r2SCAN-D4//rev-vdW-DF2 gives the solid-to-gas transition of Ta2I10 (molecular crystal, space group P-1, 1 formula unit per primitive cell, hypothetical packing copied from the Nb analogue) (remark: the same calculation in rev-vdW-DF2 missed its lab check on differences between like compounds) an electronic energy change on sublimation (no vibrational terms) of 150.4 kJ mol⁻¹, a heat of sublimation at 298 K of 145.4 kJ mol⁻¹ and a ΔE_disp (D4 part of the static sublimation energy) of 96.6 kJ mol⁻¹.
rev-vdW-DF2 gives the sublimation 1/2 Zr2(thd)2(OiPr)6(s) → ZrC20H40O5(g) (molecular crystal, space group P-1, 1 formula unit per primitive cell, an ordered model of a disordered crystal) (remark: this method missed its lab check on differences between like compounds; this functional's sublimation energies depend on the pseudopotentials) an electronic energy change on sublimation (no vibrational terms) of 197.4 kJ mol⁻¹ and a heat of sublimation at 298 K of 193.2 kJ mol⁻¹.
r2SCAN-D4//rev-vdW-DF2 predicts that solid Ga(C8H14NO)Cl2 (C8H14NO has SMILES CC([O-])=CC(C)=NC(C)C) (molecular crystal, space group P21/c, 4 formula units per primitive cell) (remark: the same calculation in rev-vdW-DF2 missed its lab check on differences between like compounds) has an electronic energy change on sublimation (no vibrational terms) of 110.6 kJ mol⁻¹, a latent heat of sublimation at 298 K, estimated by subtracting 2RT from the static energy of 105.6 kJ mol⁻¹ and a ΔE_disp (D4 part of the static sublimation energy) of 58.5 kJ mol⁻¹.
r2SCAN-D4//rev-vdW-DF2 gives solid Rh(C8H12)(C7H7O) (C8H12 has SMILES CC1=C(C)C(C)=C1C, C7H7O has SMILES CC([O-])=C1C=CC=C1) (molecular crystal, space group P-1, 2 formula units per primitive cell, hypothetical packing copied from the Co analogue) (remark: the same calculation in rev-vdW-DF2 missed its lab check on differences between like compounds) an electronic energy change on sublimation (no vibrational terms) of 103.7 kJ mol⁻¹, a latent heat of sublimation at 298 K, estimated by subtracting 2RT from the static energy of 98.8 kJ mol⁻¹ and a ΔE_disp (D4 part of the static sublimation energy) of 62.6 kJ mol⁻¹.
r2SCAN+rVV10//rev-vdW-DF2 predicts that solid Fe(C7H7O)2 (C7H7O has SMILES CC([O-])=C1C=CC=C1) (molecular crystal, space group P21/c, 4 formula units per primitive cell) (remark: the same calculation in rev-vdW-DF2 missed its lab check on differences between like compounds) has an electronic energy change on sublimation (no vibrational terms) of 140.9 kJ mol⁻¹ and a heat of sublimation at 298 K of 134.4 kJ mol⁻¹.
r2SCAN-D4//rev-vdW-DF2 predicts that solid Cu(C11H19O2)(C8H18Si2) (C11H19O2 has SMILES CC(C)CC(=O)C=C([O-])C(C)(C)C, C8H18Si2 has SMILES C[Si](C)(C)C#C[Si](C)(C)C) (molecular crystal, space group P21/c, 4 formula units per primitive cell) (remark: the same calculation in rev-vdW-DF2 missed its lab check on differences between like compounds) has an electronic energy change on sublimation (no vibrational terms) of 129.4 kJ mol⁻¹, a heat of sublimation at 298 K of 125.5 kJ mol⁻¹ and a ΔE_disp (D4 part of the static sublimation energy) of 93.2 kJ mol⁻¹.
r2SCAN+rVV10//rev-vdW-DF2 gives Mo(C6H6)2(cr) (molecular crystal, space group Pa-3, 4 formula units per primitive cell, hypothetical packing copied from the Cr analogue) (remark: the same calculation in rev-vdW-DF2 missed its lab check on differences between like compounds; the crystal wasn't fully relaxed) an electronic energy change on sublimation (no vibrational terms) of 105.2 kJ mol⁻¹ and a heat of sublimation at 298 K of 100.4 kJ mol⁻¹.
rev-vdW-DF2 gives the sublimation Ga2(tBu)4(C2H6NO)2(s) → Ga2(tBu)4(C2H6NO)2(g) (C2H6NO has SMILES CN(C)[O-]) (molecular crystal, space group P-1, 2 formula units per primitive cell) (remark: this method missed its lab check on differences between like compounds; this functional's sublimation energies depend on the pseudopotentials) an electronic energy change on sublimation (no vibrational terms) of 146.9 kJ mol⁻¹, a latent heat of sublimation at 298 K, estimated by subtracting 2RT from the static energy of 141.9 kJ mol⁻¹, an intermolecular cohesive energy (molecules fixed in their crystal conformation) of 149.4 kJ mol⁻¹ and a ΔE_intra (crystal conformation → relaxed gas-phase conformation) of -2.5 kJ mol⁻¹.
r2SCAN-D4//rev-vdW-DF2 predicts that solid Cu(C7H10)(C5F7O2) (C7H10 has SMILES C=C(C)C#CCC, C5F7O2 has SMILES O=C(C(F)=C([O-])C(F)(F)F)C(F)(F)F) (molecular crystal, space group P21/c, 4 formula units per primitive cell) (remark: the same calculation in rev-vdW-DF2 missed its lab check on differences between like compounds) has an electronic energy change on sublimation (no vibrational terms) of 110.0 kJ mol⁻¹, a heat of sublimation at 298 K of 105.0 kJ mol⁻¹ and a ΔE_disp (D4 part of the static sublimation energy) of 63.3 kJ mol⁻¹.
rev-vdW-DF2 gives solid Os(C7H8)(C6H8) (C7H8 has SMILES Cc1ccccc1, C6H8 has SMILES C1=CCCC=C1) (molecular crystal, space group P-1, 2 formula units per primitive cell, hypothetical packing copied from the Ru analogue) (remark: this method missed its lab check on differences between like compounds; this functional's sublimation energies depend on the pseudopotentials) an electronic energy change on sublimation (no vibrational terms) of 104.2 kJ mol⁻¹, a heat of sublimation at 298 K of 98.5 kJ mol⁻¹, an intermolecular cohesive energy (molecules fixed in their crystal conformation) of 106.5 kJ mol⁻¹ and a ΔE_intra (crystal conformation → relaxed gas-phase conformation) of -2.4 kJ mol⁻¹.
r2SCAN-D4//rev-vdW-DF2 gives W(C2H4)2(CO)4(cr) (molecular crystal, space group Aea2, 2 formula units per primitive cell) (remark: the same calculation in rev-vdW-DF2 missed its lab check on differences between like compounds) an electronic energy change on sublimation (no vibrational terms) of 73.8 kJ mol⁻¹, a heat of sublimation at 298 K of 68.1 kJ mol⁻¹ and a ΔE_disp (D4 part of the static sublimation energy) of 45.8 kJ mol⁻¹.
rev-vdW-DF2 gives solid Ru(C5H4Me)(CO)2I (molecular crystal, space group P-1, 2 formula units per primitive cell) (remark: this method missed its lab check on differences between like compounds; this functional's sublimation energies depend on the pseudopotentials) an electronic energy change on sublimation (no vibrational terms) of 104.7 kJ mol⁻¹, a heat of sublimation at 298 K of 99.8 kJ mol⁻¹, an intermolecular cohesive energy (molecules fixed in their crystal conformation) of 107.9 kJ mol⁻¹ and a ΔE_intra (crystal conformation → relaxed gas-phase conformation) of -3.2 kJ mol⁻¹.
rev-vdW-DF2 predicts that the sublimation Zn4(C6H10NO2)4(Me)4(s) → Zn4(C6H10NO2)4(Me)4(g) (C6H10NO2 has SMILES O=C([O-])N1CCCCC1) (molecular crystal, space group P42/n, 2 formula units per primitive cell) (remark: this method missed its lab check on differences between like compounds; this functional's sublimation energies depend on the pseudopotentials) has an electronic energy change on sublimation (no vibrational terms) of 199.6 kJ mol⁻¹, a latent heat of sublimation at 298 K, estimated by subtracting 2RT from the static energy of 194.7 kJ mol⁻¹, an intermolecular cohesive energy (molecules fixed in their crystal conformation) of 223.9 kJ mol⁻¹ and a ΔE_intra (crystal conformation → relaxed gas-phase conformation) of -24.2 kJ mol⁻¹.
r2SCAN+rVV10//rev-vdW-DF2 predicts that the sublimation 1/4 Cu4(C6H15SSi)4(s) → CuC6H15SSi(g) (C6H15SSi has SMILES CC(C)(C)[Si](C)(C)[S-]) (molecular crystal, space group P-1, 2 formula units per primitive cell) (remark: the same calculation in rev-vdW-DF2 missed its lab check on differences between like compounds) has an electronic energy change on sublimation (no vibrational terms) of 274.0 kJ mol⁻¹ and a latent heat of sublimation at 298 K, estimated by subtracting 2RT from the static energy of 269.1 kJ mol⁻¹.
rev-vdW-DF2 predicts that the sublimation Y2(C5H4Me)4(OiPr)2(s) → Y2(C5H4Me)4(OiPr)2(g) (molecular crystal, space group P21/c, 2 formula units per primitive cell) (remark: this method missed its lab check on differences between like compounds; this functional's sublimation energies depend on the pseudopotentials) has an electronic energy change on sublimation (no vibrational terms) of 175.9 kJ mol⁻¹, a latent heat of sublimation at 298 K, estimated by subtracting 2RT from the static energy of 170.9 kJ mol⁻¹, an intermolecular cohesive energy (molecules fixed in their crystal conformation) of 179.6 kJ mol⁻¹ and a ΔE_intra (crystal conformation → relaxed gas-phase conformation) of -3.7 kJ mol⁻¹.
r2SCAN+rVV10//rev-vdW-DF2 gives solid C8H24O12Si8 (SMILES C[Si]12O[Si]3(C)O[Si]4(C)O[Si](C)(O1)O[Si]1(C)O[Si](C)(O2)O[Si](C)(O3)O[Si](C)(O4)O1) (molecular crystal, space group R-3, 1 formula unit per primitive cell) (remark: the same calculation in rev-vdW-DF2 missed its lab check on differences between like compounds) an electronic energy change on sublimation (no vibrational terms) of 154.6 kJ mol⁻¹ and a heat of sublimation at 298 K of 151.9 kJ mol⁻¹.